Computed values

| compound | space group | system | method | remark | principal ⁴⁷Ti hyperfine value (smallest in size) [MHz] | principal ⁴⁷Ti hyperfine value (middle in size) [MHz] | principal ⁴⁷Ti hyperfine value (largest in size) [MHz] | core-polarization part of the isotropic ⁴⁷Ti hyperfine coupling [MHz] |
|---|---|---|---|---|---|---|---|---|
| rutile (TiO2) | - | H_i–H_i pair, charge 0, spin 1, about C1 symmetry, nucleus: Ti with 6 O at 1.98 to 2.04 Å, with the most spin | HSE06 | hardly checked against measurements for such a metal; much of the isotropic part may be the PAW potential's error; the orbital term is left out, and may be large | 5.73 | 11.1 | 28.9 | 24.5 |
| tetragonal SrTiO3 | I4/mcm, #140 | V_Sr defect, charge -1, spin 1/2, about C1 symmetry, nucleus: Ti with 6 O at 1.85 to 2.08 Å, 2.08 Å from the atom with the most spin, mean of 2 alike | HSE06 | this charge is never the stable one; some of the distortion may be the host's own | 2.92 | 3.25 | 3.51 | -1.16 |